Q: What does r2SCAN+rVV10 give for C12H20O2 (P21)?
A: The effective mass of electrons is 5.60 m_e.